DFT results

## ordered In0.5Ga0.5As in Pmn21
r2SCAN results
lowest optical phonon frequency at Γ (imaginary shown as negative): 43.01 cm-1
direction-averaged lattice contribution to the thermal conductivity at 300 K: 16.32 W/m·K
mean phonon thermal conductivity κ_ph at 300 K, excluding phonon-isotope scattering: 16.42 W/m·K
expt.: In0.5Ga0.5As (alloy, F-43m): thermal conductivity = 0.05 W/(cm K) (polycrystal, lattice part, minimum of the alloy series)